C12H12Br3N2Sb (P-1) was studied in r2SCAN+rVV10, where its elastic constant (C24) equals -2.5 GPa, its elastic constant (C25) equals -1.1 GPa, its elastic constant (C26) equals 18.3 GPa, its elastic constant (C34) equals -0.1 GPa, its elastic constant (C35) equals 1.0 GPa and its elastic constant (C36) equals -3.0 GPa.

Within r2SCAN meta-GGA, AlZn3Pd4La2 (P-4m2) is found to have a volume of 19.4 Å³ per atom.

ordered Rb0.5Li0.5TbS2 (Cmcm) was studied in r2SCAN meta-GGA, where its field gradient Vzz (Rb) equals -1.87 ×10²¹ V/m², its field gradient's asymmetry (Rb) equals 0.28, its quadrupole coupling size (Rb) equals 6.04 MHz, its highest NQR line (Rb) equals 3.06 MHz, its field gradient Vzz (Li) equals -0.077 ×10²¹ V/m² and its field gradient's asymmetry (Li) equals 0.18.

Within r2SCAN meta-GGA, Pd4PtAg (Fddd) is found to have a mean Bader basin volume (Pd) of 15.1 Å³, a mean Bader basin volume (Pt) of 17.2 Å³ and a mean Bader basin volume (Ag) of 14.5 Å³.

Within r2SCAN meta-GGA, IrPtMgO6 (P-31c) is found to have an electron density of states mass of 10 m_e, an effective density of conduction states at 300 K of 8.1e+20 per cm³, a distance to the next conduction band of its spin of 0.00 eV, a hole mass of 4.0 m_e, a hole density of states mass of 6.1 m_e and an effective density of valence states at 300 K of 3.8e+20 per cm³.

NASICON-type Ti4SnP6O24 was studied in HSE06 hybrid DFT, where its calculated least direct gap equals 3.97 eV, its calculated band gap with spin-orbit coupling equals 3.94 eV and its calculated least direct gap with spin-orbit coupling equals 3.96 eV.

Within r2SCAN meta-GGA, CaGa7 (C2/m) is found to have a width of hyperbolic range of 0.00 eV and a mean interband ε2 from 800 to 2500 nm of 63.

TaMn2Se4 (P-1) was studied in HSE06 hybrid DFT, where its calculated least direct gap equals 0.66 eV.